Calculated properties

| Crystal | Space group | System | Theory | E_vac − E_VBM [eV] |
|---|---|---|---|---|
| AlPS4 | I-4 | (100) surface, 8.3 Å film | HSEsol | 7.17 |
| rhombohedral ZnCdSe2 (zinc cadmium selenide) | R3m, rhombohedral | (11-20) surface plane, 4.1 Å film | HSE06@PBE | 6.40 |
| rutile GeO2(110) surface | - | 12.5 Å film | revPBE+D3 | 7.70 |
| monoclinic GaInAlN3 (gallium indium aluminum nitride) | C2/m, monoclinic | (100) surface plane, 7.5 Å film | LDA | 6.67 |